Computed values

At the HSE06 hybrid DFT level, a missing nitrogen atom in SiN1.333 glass (site-to-site average) (remark: this method missed its lab check in oxides; a learned potential made the glass; only 1 of 12 sites gave a value) shows a vertical level above valence band (charge +1 to +2) of -0.87 eV and a vertical level below conduction band (charge +1 to +2) of 5.01 eV.
At the HSE06 hybrid DFT level, a copper interstitial defect in Al3NO3 glass (site-to-site average) (remark: this method missed its lab check in oxides; a learned potential made the glass) shows a vertical level above valence band (charge +2 to +1) of 2.47 eV, a vertical level below conduction band (charge +2 to +1) of 2.08 eV, a vertical level above valence band (charge 0 to +1) of 2.07 eV, a vertical level below conduction band (charge 0 to +1) of 2.51 eV, a vertical level above valence band (charge 0 to -1) of 4.56 eV and a vertical level below conduction band (charge 0 to -1) of 0.00 eV.
According to HSE06 hybrid DFT, a copper-on-aluminum substitution in Al2HfO5 glass (site-to-site average) (remark: this method missed its lab check; a learned potential made the glass) has a vertical level above valence band (charge -2 to -1) of 2.36 eV and a vertical level below conduction band (charge -2 to -1) of 3.38 eV.
At the HSE06 hybrid DFT level, a nickel-on-tin substitution in SnO2 glass (site-to-site average) (remark: this method missed its lab check; a learned potential made the glass; often inside a band) shows a vertical level above valence band (charge -1 to -2) of 2.93 eV and a vertical level below conduction band (charge -1 to -2) of -0.62 eV.
According to HSE06 hybrid DFT, a fluorine-on-nitrogen substitution in Si2N2O glass (site-to-site average) (remark: this method missed its lab check in oxides; a learned potential made the glass) has a vertical level above valence band (charge +1 to 0) of 3.83 eV and a vertical level below conduction band (charge +1 to 0) of 0.87 eV.
According to HSE06 hybrid DFT, a chromium-on-hafnium substitution in HfSiO4 glass (site-to-site average) (remark: this method missed its lab check; a learned potential made the glass) has a vertical level above valence band (charge 0 to -1) of 3.98 eV, a vertical level below conduction band (charge 0 to -1) of 1.96 eV, a vertical level above valence band (charge -1 to 0) of 0.96 eV, a vertical level below conduction band (charge -1 to 0) of 4.98 eV, a vertical level above valence band (charge -2 to -1) of 2.72 eV and a vertical level below conduction band (charge -2 to -1) of 3.22 eV.
According to HSE06 hybrid DFT, a nickel interstitial defect in La2O3 glass (site-to-site average) (remark: this method missed its lab check; a learned potential made the glass; only 1 of 5 sites gave a value) has a vertical level above valence band (charge +4 to +3) of 3.57 eV and a vertical level below conduction band (charge +4 to +3) of 1.05 eV.
At the HSE06 hybrid DFT level, Ag on Ta's site in amorphous Ta2O5 (mean over sites) (remark: this method missed its lab check; a learned potential made the glass; only 3 of 6 sites gave a value) shows a vertical level above valence band (charge -2 to -3) of 3.50 eV and a vertical level below conduction band (charge -2 to -3) of 1.43 eV.